Crystal	Symmetry	Theory	Remark	Surface energy [J/m²]
ZnPSe2S(021) surface	C2/m	r²SCAN	perhaps lowered by a distortion	0.14